DFT results

Q: What does r2SCAN give for a neutral vacancy on the Ta sublattice (next to 2 C and 1 N) in Ta4CN in C2/m (36 atoms per supercell, pure elements as reference)?
A: The energy of formation is 3.60 eV.

Task: estimate the rSCAN result for a neutral Sb antisite on the Ga site (site 5 of 5) in Ga5Al3As2Sb6 in Pm (32 atoms per supercell, pure elements as reference) (remark: doubtful: it includes the strain energy of another functional's geometry).
Answer: energy of formation 1.68 eV

Task: estimate the mBEEF result for a neutral vacancy on the Ge sublattice in Ni5Ge2 in Cccm (nickel-rich, 28 atoms/cell) (remark: doubtful: it includes the strain energy of another functional's geometry).
Answer: energy of formation 1.86 eV

Task: estimate the PBEsol result for a neutral vacancy on the Sc sublattice (site 2 of 2) in Sc2ZnVO6 in P1 (30 atoms per supercell, pure elements as reference).
Answer: energy of formation 6.07 eV